{"compound": "monoclinic HfO2", "space_group": "P21/c", "system": "interstitial Hf, net spin 0 μB at charge 0 and 1 μB at charge -1", "method": "hybrid DFT (HSE06)", "remark": "the host also self-traps holes; such values missed their lab check", "emission bandwidth at 0 K for hole capture by a center of charge -1 [eV]": 0.39}
{"compound": "clean (110) surface of RuO2", "system": "reaction aniline → NHPh* + H* (by N-H scission), supercell area 1.18 nm², p_gas = 10 Pa", "method": "transition-state theory on optB88-vdW//r²SCAN+rVV10", "remark": "r2SCAN+rVV10 missed its lab check on sticking probabilities; its electronic state is in doubt; r2SCAN+rVV10's magnetism here may be an artefact; the product can fall back, so it assumes a further step that takes 1 s", "common logarithm of the net per-site reaction rate in s⁻¹ at 150 °C, competition from other reactions ignored": -0.6, "common logarithm of the net per-site reaction rate in s⁻¹ at 250 °C, competition from other reactions ignored": -0.4, "common logarithm of the net per-site reaction rate in s⁻¹ at 350 °C, competition from other reactions ignored": -0.3, "common logarithm of the net per-site reaction rate in s⁻¹ at 450 °C, competition from other reactions ignored": -0.2}
{"compound": "isolated neutral Ga–Hg atom pair", "system": "lowest state identified, atoms colliding head-on, vs. initial relative kinetic energy", "method": "scalar-relativistic Hartree-Fock", "remark": "not checked against measurements", "distance of closest approach r0 at E = 1 eV [angstrom]": 2.332, "distance of closest approach r0 at E = 3 eV [angstrom]": 2.030, "distance of closest approach r0 at E = 10 eV [angstrom]": 1.716, "distance of closest approach r0 at E = 30 eV [angstrom]": 1.444, "distance of closest approach r0 at E = 100 eV [angstrom]": 1.164, "distance of closest approach r0 at E = 300 eV [angstrom]": 0.920}
{"compound": "reaction Ti(CH3CH(CH3)O)3(NH)* + H* → Ti(CH3CH(CH3)O)2(NH)* + CH3CH(CH3)OH* on N/Ti-terminated TiN(100)", "method": "harmonic transition-state theory on rev-vdW-DF2", "remark": "this method missed its lab check on barriers; the saddle is only one stage's, and another may be higher; DFT didn't follow the whole path", "log10 of the site-normalized forward rate constant in s⁻¹ at unit coverages, 200 °C": -1.9, "log10 of the site-normalized forward rate constant in s⁻¹ at unit coverages, 300 °C": 0.8, "log10 of the site-normalized forward rate constant in s⁻¹ at unit coverages, 400 °C": 2.6, "log10 of the reverse rate constant in s⁻¹ at 300 °C, per site at unit coverages": 10.3}